Computed values

K + Sn system (two neutral atoms in free space), lowest electronic state found, relative to the separate atoms / scalar-relativistic Hartree-Fock (remark: not checked against measurements) / interaction energy at a separation of 2 Å 6.052 eV / interaction energy at a separation of 2.2 Å 3.147 eV / interaction energy at a separation of 2.4 Å 1.289 eV / interaction energy at a separation of 2.6 Å 0.154 eV / interaction energy at a separation of 2.8 Å -0.498 eV
gas-phase reaction SiH3(NMe2) → SiH3 + NMe2 / a collision-limit estimate on CCSD(T)//PBE0-D3(BJ) (remark: not checked against measurements) / maximum possible log10 k∞ at 200 °C, k∞ in s⁻¹ -22.6 / maximum possible log10 k∞ at 300 °C, k∞ in s⁻¹ -15.5 / maximum possible log10 k∞ at 400 °C, k∞ in s⁻¹ -10.4
Al3Ti (space group I4/mmm), (211) surface, outer planes as cut: Ti/Al/Al/Al at depths of 0.0/0.4/0.8/1.3 Å, axes: 3.8 × 3.8 × 8.6 Å / optB88-vdW//rev-vdW-DF2 (remark: not checked against measurements) / work function φ 3.81 eV
organosilicate glass (SiCOH) with CH3/Si = 1/3 (Si30C10O55H30 model), reaction Si-CH3 + HF → Si-F + CH4 of one molecule with one Si-CH3 bond, at one 1.83 Å bond picked for a low transition state, with the attacked Si bonded to 3 O and 1 C, and the leaving C to 3 H and 1 Si at angles of 109°, 111° and 113° to the bond, at the transition state / r2SCAN+rVV10 (remark: the glass is a bond-switching model) / ν_imag (rest of the glass frozen) 711 cm-1 / d(Si–C) between the attacked and leaving atoms 2.06 Å / Si(attacked)–F(molecule) distance 1.95 Å / separation between the incoming molecule's F and the transferred H 1.22 Å / distance between the leaving-group carbon and the transferring hydrogen 1.31 Å
gaseous Fe(CO)2(NO), name: dicarbonyl(nitrosyl)iron / binary-encounter-Bethe (BEB) theory on Hartree-Fock orbitals with an ωB97M-V threshold (remark: not checked against measurements; its ionization threshold is unsure; Hartree-Fock's electronic state may differ from DFT's; spin-contaminated) / total electron-impact ionization cross section at 50 eV 8.70 Å² / total electron-impact ionization cross section at 70 eV 9.95 Å² / total electron-impact ionization cross section at 100 eV 10.4 Å² / total electron-impact ionization cross section at 200 eV 9.32 Å² / total electron-impact ionization cross section at 500 eV 6.08 Å² / total electron-impact ionization cross section at 1000 eV 3.86 Å²
clean (001)-oriented C54 TiSi2 surface, surface Ti atom (bonded to 8 Si, and to Cl of the adsorbate; 0.1 Å above the adsorbate-free surface's top heavy atom) beside intact adsorbed MoO2Cl2, coverage 0.64 per nm² / r2SCAN+rVV10 (remark: the thin slab distorts; the surface is metastable, as it has a lower form; partly dissociated, with a bond stretched by over 18%; at best metastable, as a reacted form is lower) / smallest bond length d(Ti–Si) 2.61 Å / longest Ti–Si bond length 2.86 Å / r(Ti_surf–Cl_ads) 2.68 Å
free-standing (001) slab of antipolar orthorhombic (Pbca) ZrO2 with 8 cation layers, indexed on a 10.1 × 5.3 × 5.1 Å cell, bare / one-shot HSE06 on r2SCAN+rVV10 orbitals and geometries (remark: not checked against measurements; the k-mesh can miss a band edge) / bulk-referenced electron affinity (average of the two surfaces) 2.39 eV
the reaction 31 NiCp2(g) + 12 SiCl4(g) + 55 H2(g) → Ni31Si12(s) + 62 CpH(g) + 48 HCl(g) / rev-vdW-DF2 (remark: this method missed its lab check, putting depositions too far uphill) / reaction energy without zero-point or thermal corrections -13.60 eV / thermodynamic driving force as ΔG of reaction at 200 °C, each gas at 1 bar -22.89 eV / thermodynamic driving force as ΔG of reaction at 300 °C, each gas at 1 bar -25.74 eV / thermodynamic driving force as ΔG of reaction at 400 °C, each gas at 1 bar -28.30 eV
gas-phase protolysis Rh(MeCp)(chd) + HCl → Rh(chd)Cl + MeCpH, MeCpH: 1-methylcyclopentadiene, chd: 1,3-cyclohexadiene / r2SCAN-D4//ωB97X-D3(BJ) (remark: the same calculation in ωB97M-V missed its lab check on transition metals' reaction enthalpies) / heat of reaction ΔH at 298 K 82.3 kJ/mol
O vacancy near the amorphous Al2O3/amorphous InGa3Zn2O8 interface, 1.2 Å into the amorphous Al2O3 from interface 1 / TASK (remark: one site in one model; a nearby site is lower; a lower state of another sort isn't counted; includes a wider rearrangement of the stack; a lower structure may be missing; the same calculation in HSE06 missed its lab check) / Fermi level above the amorphous InGa3Zn2O8 VBM at which charge states +2 and 0 have equal formation energy 2.36 eV
monoclinic HfO2(001) between TiN(111) electrodes, mean line of the regular O atoms 3 to 5.5 Å from the metal in the monoclinic HfO2(001) in a stack / PBEsol on r2SCAN geometries (remark: one small model of the interface) / spread (standard deviation) of initial-state 1s core-level shifts among oxygen atoms 0.31 eV
a-InGaZnO4 (cooling rate 270 K/ps), O atom (bonded to 2 In, 1 Ga and 1 Zn at 1.86 to 2.42 Å), defect-free, quenched sample 7 / HSE06 on r2SCAN geometries (remark: such values missed their lab check; a learned potential made the glass) / ¹⁷O quadrupolar coupling constant C_Q 3.67 MHz
bare RuAl(110), surface Ru atom (bonded to 6 Al and 4 Ru, and to O of the adsorbate; 0.1 Å above the adsorbate-free surface's top heavy atom) beside intact adsorbed SOCl2, coverage 1.00 per nm² / PBEsol ΔSCF on r2SCAN+rVV10 geometries (remark: its lab check passed, but had no case like this; partly dissociated, with a bond stretched by over 18%; its calibration, in a metal, may not carry over; at best metastable, as a reacted form is lower) / Fermi-referenced Ru 3d5/2 XPS binding energy calibrated to a single measured peak 278.90 eV
cubic Rh (space group Fm-3m), interstitial N (N_{i}) diffusion, path: the lowest for long-range travel / RPBE (remark: the same calculation in PBEsol missed its lab check) / lowest principal component of the activation elastic dipole tensor, transition state minus the orientation average of the ground state (positive if the crystal expands) -3.1 eV / second-largest eigenvalue of the migration dipole tensor P_sad − ⟨Pgs⟩, ground state averaged over its orientations, positive sign for dilation 8.3 eV / ΔP_max, largest principal elastic dipole of the transition state after subtracting the orientation-averaged ground-state dipole (positive for dilatation of the crystal) 8.3 eV
H-terminated Si(100)-(2×1) (one H per dimer atom), C atom (in C7H10Ru; bonded to 2 H and 2 C) of the adsorbed product of the step Si-H* + Ru(EtCp)(dmpd) → Si-Ru(EtCp)* + Hdmpd (dmpd = 2,4-dimethylpentadienyl), coverage 0.85 per nm² / r2SCAN ΔSCF on r2SCAN+rVV10 geometries (remark: not checked against measurements; the product may have lower forms) / core-level C 1s binding-energy shift (relative to C bonded to 2 H and 2 C in gaseous Ru(EtCp)(dmpd)) -0.29 eV / initial-state part of the C 1s shift (relative to C bonded to 2 H and 2 C in gaseous Ru(EtCp)(dmpd)) 0.96 eV / final-state (screening) part of the C 1s shift (relative to C bonded to 2 H and 2 C in gaseous Ru(EtCp)(dmpd)) -1.25 eV
gaseous ReO3(NH2) / PBE0-D3(BJ) / dipole moment 4.23 D / highest occupied molecular orbital eigenvalue, ε_HOMO -9.00 eV / calculated ΔE_HOMO-LUMO 6.15 eV / ZPVE 92.0 kJ/mol / S° at T = 298 K 339 J/(mol K) / strongest IR band position (harmonic) 1022 cm-1
(100) HfF4, ligand transfer F* + TiCl4 → Cl* + TiFCl3, which hands Cl to a top Hf atom (originally bonded to 6 F), 1.52 nm² cell / r2SCAN+rVV10 (remark: not checked against measurements) / adsorption energy of the reactant in the initial state, negative when bound -1.04 eV / reaction energy ΔE = E(separated products) − E(separated reactants) 0.02 eV / energy of reaction from the isolated reactants to the adsorbed products, without desorption -0.68 eV / E_des of the gaseous product 0.70 eV
planar-constrained hexagonal h-AlN with 16.7% of the cations replaced by B, clamped to the wurtzite phase's (0001) plane at 0% biaxial strain, one quasi-random Al40B8N48 cell / HSE06 on r2SCAN+rVV10 geometries (remark: not checked against measurements) / ΔEv (Ev minus that of the wurtzite film, anion-referenced) 1.03 eV / E_CBM − E_CBM(wurtzite film), aligned at the anions -0.32 eV
gaseous Mn(OH), name: hydroxomanganese / binary-encounter-Bethe (BEB) theory on Hartree-Fock orbitals with an ωB97M-V threshold (remark: not checked against measurements; Hartree-Fock's electronic state may differ from DFT's) / maximum total electron-impact ionization cross section 5.54 Å² / electron energy at the peak of the ionisation cross section 80 eV
elementary step AlH2Cl* → AlHCl* + H* at the Al/Co-terminated (110) surface of CoAl / harmonic transition-state theory on r2SCAN+rVV10//rev-vdW-DF2 (remark: the same calculation in rev-vdW-DF2 missed its lab check on barriers; the slab's lower magnetic state isn't used) / log10(kf/s⁻¹) at 200 °C 13.0 / log10(kf/s⁻¹) at 300 °C 13.1 / log10(kf/s⁻¹) at 400 °C 13.1 / log10 of the reverse rate coefficient in s⁻¹ per surface site at 300 °C, for unit coverages of the reacting species 11.7 / log₁₀ of the surface reaction probability per collision from the gas phase at 300 °C 0.0
reaction [VO2(H2O)4]⁺ + H4SiO4 ⇌ [VO(H3SiO4)(OH)(H2O)3]⁺ + H2O in aqueous solution, ligand, in any protonation state: silicate / LC-ωPBE-D3(BJ)/SMD//B3LYP-D4 with no outer waters (remark: not checked against measurements, and ωB97M-V/SMD's mean absolute error on binding constants is 8.1 log units) / log K value for the reaction at 25 °C -0.1
third TS in the Si-O bond-breaking reaction between HF2⁻(aq) and the SiO2 model cluster Si(OSiH3)2F-OSiH3, 3 further explicit waters, etchant at 1 mol/L, associative path; at this point: Si-O breaks / ωB97M-V/SMD//B3LYP-D4 / Wiberg bond order (WBO) of the silicon–oxygen bond to the leaving group 0.09 / IAO-derived charge of the silicon center 1.96 e / IAO charge on the leaving O -0.90 e
interstitial Ga solute atom in hydrogenated amorphous silicon carbonitride SiCN:H (39% H), charge +2, mean over cells' lowest sites / DFT (r2SCAN) (remark: the glass is a bond-switching model; charge or spin leaves the guest in some cells) / Bader charge on the Ga atom 0.94 e / net magnetic moment (spin) 1 μB
LaF3 in its bulk form (space group P-3c1), etch reaction LaF3(s) + H2O(g) → LaF2(OH)(g) + HF(g) / RPBE//r2SCAN+rVV10 (remark: only r2SCAN+rVV10 has a lab check's verdict) / overall reaction energy per atom removed 3.10 eV